| Formula | Theory | Result |
|---|---|---|
| Zr substituting for one Si atom in the top layer of the Co/Si-terminated CoSi(100) surface | rev-vdW-DF2 | height of Zr above the clean surface's top atoms 0.46 Å; displacement of Zr from the lattice site 0.47 Å; distance from Zr to the nearest Co 2.52 Å; distance from Zr to the nearest Si 2.79 Å; Bader charge of Zr 1.25 e; largest displacement of a host atom 0.10 Å |
| Zr in place of one Al atom in the top plane of the Al/Ni-terminated NiAl(110) surface | rev-vdW-DF2 | height of Zr above the clean surface's top atoms 0.25 Å; displacement of Zr from the lattice site 0.25 Å; distance from Zr to the nearest Ni 2.60 Å; distance from Zr to the nearest Al 2.95 Å; Bader charge of Zr 1.31 e; largest displacement of a host atom 0.11 Å |
| one Zr atom filling a monovacancy 0.7 Å beneath the Mo(111) surface | rev-vdW-DF2 | height of Zr above the clean surface's top atoms -0.47 Å; displacement of Zr from the lattice site 0.26 Å; distance from Zr to the nearest Mo 2.76 Å; Bader charge of Zr 0.85 e; largest displacement of a host atom 0.23 Å |
| Zr in place of one Mo atom 2.4 Å below the Si-terminated hexagonal MoSi2(10-11) surface | rev-vdW-DF2 | height of Zr above the clean surface's top atoms -2.08 Å; displacement of Zr from the lattice site 0.30 Å; distance from Zr to the nearest Si 2.65 Å; distance from Zr to the nearest Mo 3.00 Å; Bader charge of Zr 1.23 e; largest displacement of a host atom 0.93 Å |